DFT results

At the HSE06 level, Hf₃VAl₂C₂ [P3m1, No. 156] (remark: doubtful: the average over energy may be far from the value at the Fermi level itself, and can even change the other way) shows a density of states within about 0.2 eV of the Fermi level of 0.296 states/eV per atom.
According to PBEsol, CdSnGe₂P₄ [I4̄, No. 82] has a density of states within about 0.2 eV of the Fermi level of 0.328 states/eV per atom.
According to optB88-vdW, RhGe₂ [I4/mcm, No. 140] has a density of states within about 0.2 eV of the Fermi level of 0.452 states/eV per atom, a shear modulus (Hill average) of 45.85 GPa, a Young's modulus (Hill average) of 121.9 GPa, an elastic constant C11 of 217.9 GPa, an elastic constant C12 of 67.63 GPa and an elastic constant C13 of 70.10 GPa.
At the r2SCAN+rVV10 level, SrZn₄ [I4/mmm, No. 139] shows a density of states within about 0.2 eV of the Fermi level of 0.335 states/eV per atom.
According to r2SCAN+D3(BJ)+SOC, W₅Ag [Cmmm, No. 65] (under biaxial strain of +2% in the (001) plane, other dimensions fixed) has a density of states within about 0.2 eV of the Fermi level of 0.720 states/eV per atom, an energy relative to the unstrained cell of 24.49 meV/atom and a mean in-plane stress, positive in tension of 11.61 GPa.
According to SOGGA, Li₃Tl [Fm3̄m, No. 225] has a density of states within about 0.2 eV of the Fermi level of 0.379 states/eV per atom and a mean Fermi velocity of 8.690 10⁵ m/s.
According to vdW-DF-C09, Ti4Mo [C2/m] has a density of states within about 0.2 eV of the Fermi level of 1.375 states/eV per atom.
According to PBEsol, W₂IrNiCu₂Al₂ [P4̄m2, No. 115] has a density of states within about 0.2 eV of the Fermi level of 0.773 states/eV per atom, a shear modulus (Hill average) of 46.76 GPa, a Young's modulus (Hill average) of 131.1 GPa, an elastic constant C11 of 308.4 GPa, an elastic constant C12 of 139.0 GPa and an elastic constant C13 of 220.4 GPa.
According to AM05, TaMoPd2 [Cmmm] has a density of states within about 0.2 eV of the Fermi level of 0.715 states/eV per atom and a mean Fermi velocity of 4.095 10⁵ m/s.
At the PBEsol level, GeV₃C₃Sn [Amm2, No. 38] shows a density of states within about 0.2 eV of the Fermi level of 0.653 states/eV per atom, a shear modulus (Hill average) of 26.60 GPa, a Young's modulus (Hill average) of 74.96 GPa, a Poisson's ratio (Hill average) of 0.409, a longitudinal speed of sound in a polycrystal of 5.622 km/s and a transverse speed of sound in a polycrystal of 2.206 km/s.
At the PBEsol level, Sb₃GaN₂As₂ [Cmm2, No. 35] (at the lattice parameters of In₃GaN₂As₂) shows a density of states within about 0.2 eV of the Fermi level of 0.321 states/eV per atom.
According to WC, TiMo2CN2 [P3m1] has a density of states within about 0.2 eV of the Fermi level of 0.390 states/eV per atom, a spin polarisation near the Fermi level of -7.77 % and a largest spin moment on one atom of 0.162 μB.
At the PBEsol level, Ca₃Ag₂Al [P4/mmm, No. 123] shows a density of states within about 0.2 eV of the Fermi level of 0.659 states/eV per atom, a Drude plasma energy (mean over directions) of 5.203 eV, a Drude plasma energy (in the basal plane) of 5.446 eV, a Drude plasma energy (along c) of 4.679 eV, a resistivity times mean free path, ρλ (mean over directions) of 12.59 10⁻¹⁶ Ω m² and a resistivity times mean free path, ρλ (in the basal plane) of 11.57 10⁻¹⁶ Ω m².
At the rVV10 level, Hf₂TiN [Immm, No. 71] shows a density of states within about 0.2 eV of the Fermi level of 0.608 states/eV per atom and a mean Fermi velocity of 3.274 10⁵ m/s.
At the PBEsol level, YCu₂Si₂ [I4/mmm, No. 139] shows a density of states within about 0.2 eV of the Fermi level of 0.232 states/eV per atom, a shear modulus (Hill average) of 77.71 GPa, a Young's modulus (Hill average) of 193.7 GPa, an elastic constant C11 of 222.1 GPa, an elastic constant C12 of 57.35 GPa and an elastic constant C13 of 92.73 GPa.
According to PBEsol, InBiS₂ [P2/c, No. 13] has a density of states within about 0.2 eV of the Fermi level of 0.132 states/eV per atom.